{"compound": "ordered Mg2Sn0.5Si0.5O4", "space_group": "P3m1", "system": "in the unit cell of Mg4GeSiO8", "method": "revPBE", "hole mass (harmonic mean over directions) [m_e]": 2.925}